Formula, Space group, System, Functional, e²qQ/h of ²⁷Al [MHz], Voronoi atomic spin population ρ [electrons]
α-Al2O3, No. 167, "Y_Al–La_Al center, charge +1, spin 1/2, about C1 symmetry, nucleus: Al with 6 O at 1.79 to 2.01 Å, 1.97 Å from the atom with the most spin", r2SCAN on HSE06 geometries, 4.16, -0.007
AlN, -, "Zn_Al–Si_Al center, charge +1, spin 1/2, about C1 symmetry, nucleus: Al with 4 N at 1.87 to 1.90 Å, 1.9 Å from the atom with the most spin", PBEsol on HSE06 geometries, 4.11, 0.000